Crystal  Space group  Case  Method  Result
Al4C2Si (11-20) surface  R-3m  5.3-Å-thick slab  PET-OMAD-S (machine-learned potential)  surface energy per unit area 1.4 J m⁻²
Al4As5Ga (100) surface  Imm2  4.0-Å-thick slab  PBE  computed smallest direct gap 1.875 eV
Ga2NP  P3m1  -  PBE  atomic volume 16 Å³/atom
C2NTaZr2 (001) surface  I4/mmm  6.8-Å-thick slab  r²SCAN  surface energy per unit area 1.7 J m⁻²